LDA predicts that wurtzite AlN with Yb on 25% of the cation sites (stress-free, one quasi-random Al36Yb12N48 cell) (remark: not checked against measurements) has a lattice constant a of 3.247 angstrom and a lattice constant c of 5.036 angstrom.
ωB97X-D3(BJ) gives gaseous Mo(tBu)Cl5 (name: (tert-butyl)pentachloromolybdenum) (remark: the neutral has a lower form) a largest Cl–Mo–Cl bond angle of 168 °.
ωB97M-V/SMD//B3LYP-D4 gives the aqueous cleavage of the Si-N bond of Si(NH2)3-NHSiH3 (a cluster model of silicon nitride) by acetic acid (with 3 extra explicit water molecules and 1 M etchant, via an associative route) (remark: this method missed its lab check) a Gibbs free energy of the reactant complex relative to the separated reactants at 25 °C of 10.4 kJ/mol, an activation free energy ΔG‡ from the isolated reactants to TS1 at 25 °C (H transfer with formation of the Si-O bond) of 35.3 kJ/mol, a free-energy difference at 25 °C (first intermediate, an adduct, minus separated reactants) of -8.5 kJ/mol, a relative Gibbs energy of TS2 (2 H transfers, 25 °C, separated reactants = 0) of 14.9 kJ/mol, a G(INT2, adduct) − G(separated reactants) at 25 °C of -41.7 kJ/mol and a Gibbs free energy of TS3 (Si-O bond formation) relative to the separated reactants at 25 °C of 5.4 kJ/mol.
HSE06 predicts that a B-on-Hf substitution in 1T-hafnium disulfide [P-3m1] (remark: not checked against measurements) has a q_max (stable charge states) of 1 e and a lowest stable charge state q of -1 e.
harmonic transition-state theory on rev-vdW-DF2 gives the reaction Sc(CH3)Cp2* → ScCp2* + CH3* on Al/Sc-terminated Al3Sc(111) (remark: this method missed its lab check on barriers; the barrier may be far too high, as the path may not begin at the reactant's lowest pose; the saddle is mainly another motion than the bond's breaking) a log10 of the rate constant of the forward reaction in s⁻¹ at 200 °C of 5.2, a log10 of the rate constant of the forward reaction in s⁻¹ at 300 °C of 6.6, a log10 of the rate constant of the forward reaction in s⁻¹ at 400 °C of 7.6 and a log10 of the site-normalized backward rate constant in s⁻¹ at unit coverages, 300 °C of 4.5.
HSE06 predicts that a Cr-on-Zn substitution in indium gallium zinc oxide [R3m] (μ_i = μ_i(pure element) for every species) (remark: a hybrid suits this metal reservoir poorly; not checked against measurements) has a ΔH_f (E_F = E_VBM + E_g/2) of -2.31 eV, a defect charge state q (E_F at midgap) of 2 e, a formation energy at the VBM for charge state +3 of -5.63 eV, a formation energy at the VBM for charge state +2 of -5.35 eV and a formation energy at the VBM for charge state +1 of -3.43 eV.
LAK on r²SCAN geometries gives an O atom (bonded to 2 In and 2 Zn; to 3 In and 1 Zn without the defect; 3.79 Å from the defect) at interstitial H (charge +1; as a hydroxyl; nearest metals Zn at 2.2 Å, Zn at 2.4 Å, Zn at 2.5 Å, In at 2.6 Å and In at 2.7 Å) in In-Zn-O in the amorphous phase (In:Zn at. ratio 1:1) (remark: such values missed their lab check; a learned potential made the glass; includes a lasting rearrangement of the glass; the sign means little, as η is near 1) a C_Q(¹⁷O) of -1.67 MHz.
dielectric-dependent range-separated hybrid r²SCAN gives Cu on Mo's site in free-standing monolayer 2H-MoTe2 (remark: such values missed their lab check) an E(0/-1) - E_VBM of 1.09 eV, an E_CBM - E(0/-1) of 0.81 eV and an ε(0/-1) − E_vac of -4.31 eV.
r²SCAN-D4//ωB97X-D3(BJ) predicts that IrCl3 + HI → IrCl2I + HCl (gas-phase protonolysis) (remark: the same calculation in ωB97M-V missed its lab check on transition metals' reaction enthalpies; strong spin-orbit coupling is left out) has a heat of reaction ΔH at 298 K of -51.6 kJ/mol.
PBEsol on r²SCAN geometries gives W diffusing by the vacancy mechanism in RuTi [Pm-3m] (substituting for Ti, as a complex with a vacant Ti site) (remark: not checked against measurements) a solute–vacancy binding energy (positive = attractive) of 0.21 eV.
r2SCAN gives Ti at the coincidence interface of Cu(111) with C-terminated 3C-SiC(-1-1-1) (one solute atom per 0.72 nm², matched at 13:9 surface cells, rotated by 13.9°, SiC strained by -1.4% and -1.4%) (remark: this method missed its lab check; an idealized interface, with no sites tried inside the SiC; includes a transfer of charge that parted faces wouldn't have) an effect of solute on work of separation, per solute atom, Rice-Wang (positive = cohesion-enhancing, negative = embrittling), SiC-side fracture surface carrying the solute of -1.22 eV and a solute-induced change in the work of separation per unit area, with the solute left on the SiC fracture surface of -0.27 J/m².
r2SCAN gives interstitial B at the Si-terminated CoSi2(111) ∥ N-terminated WC-prototype TaN(0001) coincidence interface (Γ = 1/0.86 atoms/nm², 7:12 interface supercell, twisted by 10.9°, TaN lattice strained -2.2% and -2.2%) (remark: not checked against measurements; an idealized interface, with no sites tried inside the TaN; a lower structure may exist; the clean interface may be only metastable; the conductor would break within itself first; the fracture surfaces are metastable) a ΔE_FS of an interstitial solute, bulk CoSi2 site to TaN fracture surface (negative if bound) of -4.49 eV.